Calculated properties

PBEsol on HSE06 geometries run on C (space group Fd-3m, #227), pair made of the C self-interstitial and Mg at a substitutional site, charge -1, spin 1/2, about Cs symmetry, nucleus: Mg with 11 C at 1.88 to 2.58 Å, part of the defect, 3.57 Å from the atom with the most spin finished: quadrupole coupling eQVzz/h of ²⁵Mg = 19.0 MHz, net spin on the atom (in its Voronoi cell) = 0.002 electrons
DFT-HSE06 run on α-Al2O3, pair made of a Mg atom occupying an Al lattice site and a Mg atom occupying an Al lattice site, charge -1, spin 1/2, about C1 symmetry, nucleus: Mg with 6 O at 1.91 to 2.29 Å, part of the defect, 2.29 Å from the atom with the most spin finished: quadrupole coupling eQVzz/h of ²⁵Mg = 9.01 MHz, field-gradient asymmetry η = 0.25, net spin on the atom (in its Voronoi cell) = 0.004 electrons, net s spin on the atom (in its PAW sphere) = -0.001 electrons, net d spin on the atom (in its PAW sphere) = 0.001 electrons